triclinic HfZrBr6Cl2 (P1) | DFT-LDA (remark: doubtful: it includes the strain energy of another functional's geometry) | alloy formation enthalpy from the P2 parent compounds HfZrCl8 and HfZrBr8: -2.378 meV/atom
triclinic HfZrBr2Cl6 (P1) | r2SCAN meta-GGA (remark: doubtful: it includes the strain energy of another functional's geometry) | alloy formation enthalpy from the P2 parent compounds HfZrCl8 and HfZrBr8: 1.207 meV/atom
monoclinic HfZrBr4Cl4 (P2) | PBE0 (remark: doubtful: it includes the strain energy of another functional's geometry) | alloy formation enthalpy from the P2 parent compounds HfZrCl8 and HfZrBr8: -1.099 meV/atom